Calculations on CsBaCO3F [P-6m2] with HSEsol yield a calculated VBM–CBM gap of 5.8 eV.

With DD-r²SCANH, we obtain for half-Heusler TiPtGe [F-43m] a calculated VBM–CBM gap of 1.4 eV.